{"compound": "Bi2CaO6", "space_group": "P-31m", "system": "300 K", "method": "r²SCAN", "lattice thermal conductivity (κl) along [100] [W/(m·K)]": 8.2, "b-direction phonon thermal conductivity kph [W/(m·K)]": 8.2, "c-axis phonon thermal conductivity kph [W/(m·K)]": 3.8}
{"compound": "matlockite-type GdOCl", "system": "300 K", "method": "r²SCAN", "lattice heat conductivity [W/(m·K)]": 5.4, "monoisotopic lattice thermal conductivity [W/(m·K)]": 5.5, "κL at 100 nm grain size [W/(m·K)]": 4.4, "lattice thermal diffusivity (D_lat) [mm²/s]": 2.6, "isochoric heat capacity Cv [MJ/(m³ K)]": 2.07, "heat-capacity-weighted anharmonic phonon linewidth as a percentage of frequency": 2.3}
{"compound": "Cu2BaO3", "space_group": "Cmmm", "system": "300 K", "method": "r²SCAN", "lattice heat conductivity [W/(m·K)]": 6.6, "monoisotopic lattice thermal conductivity [W/(m·K)]": 6.6, "κL at 100 nm grain size [W/(m·K)]": 4.5, "lattice thermal diffusivity (D_lat) [mm²/s]": 2.8, "isochoric heat capacity Cv [MJ/(m³ K)]": 2.35, "heat-capacity-weighted anharmonic phonon linewidth as a percentage of frequency": 2.6}
{"compound": "AlMgB14", "space_group": "Imma", "system": "600 K", "method": "r²SCAN", "remark": "metallic, and in good metals electrons carry most of the heat; the lattice part leaves out scattering by electrons, so may be too high", "lattice thermal conductivity (κl) along [100] [W/(m·K)]": 7.2, "b-direction phonon thermal conductivity kph [W/(m·K)]": 4.7, "c-axis phonon thermal conductivity kph [W/(m·K)]": 6.6}
{"compound": "Se2S", "space_group": "C2", "system": "300 K", "method": "r²SCAN+rVV10", "lattice heat conductivity [W/(m·K)]": 1.8, "monoisotopic lattice thermal conductivity [W/(m·K)]": 1.8, "κL at 100 nm grain size [W/(m·K)]": 1.5, "lattice thermal diffusivity (D_lat) [mm²/s]": 1.2, "isochoric heat capacity Cv [MJ/(m³ K)]": 1.49, "heat-capacity-weighted anharmonic phonon linewidth as a percentage of frequency": 3.0}
{"compound": "Th2FeS5", "space_group": "C2/c", "system": "300 K", "method": "r²SCAN", "lattice thermal conductivity (κl) along [100] [W/(m·K)]": 2.0, "b-direction phonon thermal conductivity kph [W/(m·K)]": 1.6, "c-axis phonon thermal conductivity kph [W/(m·K)]": 2.2}
{"compound": "Na3La9O27B8", "space_group": "P-62m", "system": "300 K", "method": "r²SCAN", "lattice thermal conductivity (κl) along [100] [W/(m·K)]": 2.2, "b-direction phonon thermal conductivity kph [W/(m·K)]": 2.2, "c-axis phonon thermal conductivity kph [W/(m·K)]": 2.0}
{"compound": "BiP3O9", "space_group": "P2_1/c", "system": "300 K", "method": "r²SCAN", "lattice thermal conductivity (κl) along [100] [W/(m·K)]": 1.3, "b-direction phonon thermal conductivity kph [W/(m·K)]": 1.9, "c-axis phonon thermal conductivity kph [W/(m·K)]": 1.3}